compound	symmetry	case	functional	net spin moment [μB/atom]
MnPt3	P63/mmc	(0001) surface, 4.5 Å film	GAM	1.26